DFT results

| crystal | symmetry | functional | result | experiment |
|---|---|---|---|---|
| Li2Fe4MoO8 | C2/m, no. 12 | r²SCAN+U | calculated min. direct gap 0.94 eV | - |
| Cs2PtSb2 | Cmcm, no. 63 | HSEsol | calculated min. direct gap 1.68 eV; mass density 5.68 g/cm3 | - |
| CsNbBr6 | C2/c, no. 15 | HSE06 | calculated min. direct gap 2.39 eV | - |
| Ba2SiTeS3 | Pnma, no. 62 | HSEsol | calculated min. direct gap 3.11 eV; calculated band gap in the presence of spin-orbit coupling 2.92 eV; mass density 4.38 g/cm3; energy relative to the most stable decomposition products 40 meV/atom | - |
| KAsO2 | Pbcm | HSE06 | calculated min. direct gap 5.16 eV | - |
| Cs2WO4 | P-3m1 | HSE06 | calculated min. direct gap 6.18 eV | - |
| SrSO4 | I4_1/a, no. 88 | HSE06 | calculated min. direct gap 8.12 eV; mass density 3.94 g/cm3; energy relative to the most stable decomposition products 47 meV/atom | SrSO4 (celestite, Pnma): density = 4 g/cm³ (specific gravity, rounded) |
| BiIrSe | Pca2_1, no. 29 | HSE06 | calculated min. direct gap 1.45 eV | - |